Simulation summary

elementary step CCHCO* + * → CHC* + CO* on Ru(0001) | harmonic transition-state theory on optB88-vdW//rev-vdW-DF2 (remark: the same calculation in rev-vdW-DF2 missed its lab check on barriers) | log10 k_fwd (s⁻¹) at 200 °C 4.8 | log10 k_fwd (s⁻¹) at 300 °C 6.4 | log10 k_fwd (s⁻¹) at 400 °C 7.6 | log10 of the reverse rate constant in s⁻¹ at 300 °C, per site at unit coverages -0.5